DFT results

Crystal	Space group	System	Theory	Remark	Result	measured
Ta4Co5As5	I-4, no. 82	As monovacancy, 2c site (0, 0.5, 0.25)	HSE	further charges may be stable	transition level above valence band (+1/0) 1.13 eV; transition level below conduction band (+1/0) 0.76 eV; transition level above valence band (0/-1) 1.34 eV; transition level below conduction band (0/-1) 0.54 eV	-
monoclinic ZrO2	P21/c	La on Zr's site next to interstitial F	r²SCAN	La_Zr–F_i(+1) can rearrange into a lower defect; the host may rearrange around La_Zr–F_i(+1); a lower state of La_Zr–F_i(+1) may be missing; F_i(+1) can rearrange into a lower defect; F_i can rearrange into a lower defect	binding energy (positive if they attract) (La_Zr(0) + F_i(+1) → La_Zr–F_i(+1)) 2.00 eV	-
orthorhombic antiperovskite Sr3SiO (100)	-	terminated by 2 Sr over Si, from the bulk band edges	HSE	-	electron affinity 1.05 eV	-
Ge4TeSe3	R3m	interstitial H, in the growth that favours it most	r2SCAN+rVV10 with HSE06 band edges	further charges may be stable	formation energy with Fermi level in mid gap 1.48 eV	-
ordered AlSb0.5As0.5	P-4m2, no. 115	antisite Sb on the Al sublattice	HSE	-	zero phonon line (electron capture at charge +2) 0.77 eV; relaxation energy (electron capture at charge +2) 0.24 eV; mean phonon energy (electron capture at charge +2) 25 meV; lower bound on the Huang Rhys factor (electron capture at charge +2) 9.7; classical barrier to nonradiative capture (electron capture at charge +2) 0.30 eV; emission peak if radiative (electron capture at charge +2) 0.53 eV	-
strontium digallide (10-11)	P6/mmm, no. 191	terminated by Ga over Sr	r²SCAN	-	work function 3.36 eV	-
Hf3NbC2N2 (10-11)	R-3m, no. 166	terminated by a half layer of Nb over N	r²SCAN	-	tensile surface stress averaged over directions -0.8 N/m	-
α-quartz SiO2	P3221	Zr on Si's site next to interstitial Cu	HSE	the host may rearrange around Zr_Si–Cu_i(-1)	transition level above valence band (+1/-1) 5.56 eV; transition level below conduction band (+1/-1) 2.22 eV	-
Ruddlesden–Popper Sr4Cr3O10	-	-	r2SCAN+U	-	net magnetic moment 0.00 μB/atom	-
Ba2YGaTe5	Cmc21	(010) surface, ending in half a plane of Te over Te	r2SCAN+rVV10	-	outer atoms move out from slab middle (Te) 0.00 Å	-
α-manganese(II) molybdate (001)	-	terminated by O over Mo, from the bulk band edges	r2SCAN+U	-	electron affinity 4.29 eV	-
α-Ta2C	P-3m1	(10-10) surface, ending in Ta over C	r²SCAN	-	surface energy 3.92 J/m2	-
chalcopyrite CuBS2 (103)	-	terminated by Cu over S and, on the other side, terminated by S over B	r²SCAN	-	mean surface energy 0.59 J/m²; empty surface states below conduction bottom 0.42 eV; mean tensile surface stress averaged over directions 0.7 N/m	-
Ag2ZnSiO4	Pc, no. 7	-	r²SCAN	-	energy above hull 15 meV/atom; cohesive energy 4.51 eV/atom; density 5.97 g/cm³	-
Nb0.767V0.233B	Cmcm, no. 63	random substitutional alloy	r²SCAN	-	mixing energy 44.2 meV/atom; interaction parameter 0.494 eV per shared site; density 7.15 g/cm³; volume above Vegard's law 0.9 %	-
AlB2-type scandium diboride (0001)	-	terminated by a half layer of Sc over 2 B	r²SCAN	-	work function 3.27 eV	ScB2 (P6/mmm): work function = 2.8 eV (Richardson value, stabilized emission, thermionic emission)